Formula, Symmetry, System, Method, Remark, Result
monoclinic HfO2, P21/c, In on Hf's site next to Mg on Hf's site, r²SCAN, -, "pairing energy (In_Hf[−] + Mg_Hf[0] → (In_Hf-Mg_Hf)[−], energy released on pairing) 0.49 eV; pairing energy (In_Hf[−] + Mg_Hf[2−] → (In_Hf-Mg_Hf)[3−], energy released on pairing) -0.32 eV"
m-ZrO2, -, Y-on-Zr substitution next to a Ga-on-Zr substitution, PBE0, the host may rearrange around Ga_Zr–Y_Zr(0); the host may rearrange around Ga_Zr(+1), "pairing energy (Ga_Zr[+] + Y_Zr[−] → (Ga_Zr-Y_Zr)[0], energy released on pairing) 1.66 eV"
α-quartz SiO2, P3221, Mg-on-Si substitution next to an Al-on-Si substitution, HSE, -, "pairing energy (Al_Si[−] + Mg_Si[−] → (Al_Si-Mg_Si)[2−], energy released on pairing) -0.29 eV"